At the DFT-PBEsol level, tetragonal GaAl₂N₂As in I4mm shows a volume of 12.5 Å³ per atom.